Calculations on Al4YC3N in C2/m, No. 12 with r²SCAN yield a net magnetization of 0.00 μB per atom.